First-principles data

Compound & Symmetry & Case & Method & Substitution energy [eV] \\
\hline
ScPt2Si2 & P4/nmm, tetragonal & Sn_Si (4-fold site), on 1 of 16 sublattice sites & SevenNet-l3i5 (machine-learned potential) & 0.6 \\